First-principles data

BaCuInF7 [C2/c]
functional: r2SCAN+U
net spin moment: 0.10 μB per atom

RbHgPuTe3 [P2_1/m]
functional: r2SCAN+rVV10
net spin moment: 0.83 μB per atom